1. diamond cubic Si (Fd-3m), O migration by the interstitial mechanism, path: the lowest for long-range travel, charge 0: r2SCAN (remark: a doubtful electronic state; a loosely converged saddle; it may have changed its form; this method missed its lab check) energy barrier to migration with the cell volume changed hydrostatically by -1.5% 2.430 eV, energy barrier to migration with the cell volume changed hydrostatically by +1.5% 2.537 eV, activation energy for migration in the most favorable orientation, (001) biaxial strain of -2% 2.160 eV, activation energy for migration in the most favorable orientation, (001) biaxial strain of +2% 2.502 eV, diffusion barrier for the most favourable orientation under uniaxial [110] loading, strain +1% 2.544 eV
2. 3C-silicon carbide (F-43m, no. 216), diffusion of C-site N via C vacancies, path: the lowest for long-range travel, charge +1: r2SCAN (remark: a rival form or path lies close; not checked against measurements) energy barrier to migration with the cell volume changed hydrostatically by -1.5% 4.076 eV, energy barrier to migration with the cell volume changed hydrostatically by +1.5% 4.007 eV, activation energy for migration in the most favorable orientation, (001) biaxial strain of -2% 3.895 eV, activation energy for migration in the most favorable orientation, (001) biaxial strain of +2% 3.760 eV, diffusion barrier for the most favourable orientation under uniaxial [110] loading, strain -1% 3.999 eV, diffusion barrier for the most favourable orientation under uniaxial [110] loading, strain +1% 3.963 eV